Simulation summary

Crystal & Symmetry & Case & experiment & Theory & Remark & Result \\
\hline
IrNiSi$_4$ & R-3m & - & - & r2SCAN+rVV10 & - & density of states within about 0.2 eV of the Fermi energy 0.181 states/eV per atom \\
VWO$_5$ & I4mm & - & - & PBEsol & - & density of states within about 0.2 eV of the Fermi energy 0.314 states/eV per atom \\
MnFePd3Ni3 & Amm2 & -0.75% uniaxial strain along [010] & - & PBE & - & density of states within about 0.2 eV of the Fermi energy 0.701 states/eV per atom; spin polarisation in the vicinity of the Fermi level -49.35 %; highest spin moment of any atom 3.674 μ_B; ΔE vs. the undeformed cell 0.314 meV/atom; σ$_{uniaxial}$ (tensile > 0) -1.031 GPa \\
Hg2AsI & R3m & - & - & LDA & - & density of states within about 0.2 eV of the Fermi energy 0.098 states/eV per atom \\
Zr$_3$Fe$_4$Sb$_2$ & P-62m & under 4.5 GPa & - & PBE & - & density of states within about 0.2 eV of the Fermi energy 0.780 states/eV per atom \\
CoFe & R-3m & - & CoFe (Pm-3m): ordered moment 2.9 μB (for Fe) & PBE & - & density of states within about 0.2 eV of the Fermi energy 1.086 states/eV per atom; average v$_F$ 2.870 10⁵ m/s; spin polarisation in the vicinity of the Fermi level -64.30 %; highest spin moment of any atom 2.488 μ_B \\
ordered W$_{0.5}$Mo$_{0.5}$ & Cmmm & - & - & PBE & - & density of states within about 0.2 eV of the Fermi energy 0.545 states/eV per atom \\
GaAlCO & P3m1 & under 20 GPa & - & PBEsol & doubtful: the average over energy may be far from the value at the Fermi level itself, and can even change the other way & density of states within about 0.2 eV of the Fermi energy 0.100 states/eV per atom \\
NiSbTe$_4$ & P2/m & -0.8% strain applied along the [100] axis & - & LDA & - & density of states within about 0.2 eV of the Fermi energy 0.593 states/eV per atom \\
GeGa$_2$Te$_4$ & R-3m & - & - & LDA & - & density of states within about 0.2 eV of the Fermi energy 0.359 states/eV per atom; G$_{Hill}$ 12.65 GPa; VRH Young's modulus 34.33 GPa; elastic tensor component C$_{11}$ 83.95 GPa; elastic tensor component C$_{12}$ 38.85 GPa; elastic tensor component C$_{13}$ 26.62 GPa \\
Ni$_3$Sn$_2$Sb$_2$ & Cm & - & - & PBE & - & density of states within about 0.2 eV of the Fermi energy 0.415 states/eV per atom \\
HgIn & R-3m & - & - & r2SCAN+D3(BJ) & - & density of states within about 0.2 eV of the Fermi energy 0.420 states/eV per atom; average v$_F$ 12.26 10⁵ m/s \\
B2 cobalt monoaluminide & - & - & Young's modulus 294 GPa (B2) & RPBE & - & density of states within about 0.2 eV of the Fermi energy 0.464 states/eV per atom; average v$_F$ 2.992 10⁵ m/s; G$_{Hill}$ 104.8 GPa; VRH Young's modulus 259.8 GPa; elastic tensor component C$_{11}$ 258.7 GPa; elastic tensor component C$_{12}$ 120.7 GPa \\
InFeNP & Pmm2 & biaxial ε$_∥$ = +3%, (001) plane & - & WC & - & density of states within about 0.2 eV of the Fermi energy 0.626 states/eV per atom; average v$_F$ 3.387 10⁵ m/s \\
Si$_5$C$_3$Ge$_2$ & Cm & +3.6% strain applied along the [001] axis & - & r2SCAN & - & density of states within about 0.2 eV of the Fermi energy 0.214 states/eV per atom \\
iridium & Fd-3m & - & - & LDA & - & density of states within about 0.2 eV of the Fermi energy 1.671 states/eV per atom \\
ordered W$_{0.375}$Mo$_{0.625}$ & P2/m & - & - & PBEsol & doubtful & density of states within about 0.2 eV of the Fermi energy 0.523 states/eV per atom \\
ordered In$_{0.75}$Ga$_{0.25}$Bi & P-43m & - & - & PBE & - & density of states within about 0.2 eV of the Fermi energy 0.074 states/eV per atom \\
ordered PdGe$_{0.25}$Si$_{0.75}$ & R3 & - & - & PBE & - & density of states within about 0.2 eV of the Fermi energy 0.289 states/eV per atom \\
IrO2 & P42/mnm & +2% uniaxial strain along [001] & - & WC & - & density of states within about 0.2 eV of the Fermi energy 0.481 states/eV per atom \\
layered perovskite SRO214 & I4/mmm & biaxial ε$_∥$ = -0.75%, (001) plane & - & PBEsol & - & density of states within about 0.2 eV of the Fermi energy 0.453 states/eV per atom; ΔE vs. the undeformed cell 1.868 meV/atom; avg. in-plane stress (+ = tension) -2.888 GPa \\
TiCrCSi & R3m & -3% strain applied along the [0001] axis & - & r2SCAN & - & density of states within about 0.2 eV of the Fermi energy 0.786 states/eV per atom; average v$_F$ 2.411 10⁵ m/s; ΔE vs. the undeformed cell 6.708 meV/atom; σ$_{uniaxial}$ (tensile > 0) -6.155 GPa \\
WNbS2Se2 & P3m1 & - & - & PBE+D3(BJ) & - & density of states within about 0.2 eV of the Fermi energy 0.460 states/eV per atom \\
ordered W$_{0.25}$Mo$_{0.75}$N & P-6m2 & biaxial ε$_∥$ = -1.5%, (0001) plane & - & PBE & - & density of states within about 0.2 eV of the Fermi energy 0.352 states/eV per atom; ΔE vs. the undeformed cell 10.33 meV/atom; avg. in-plane stress (+ = tension) -11.39 GPa \\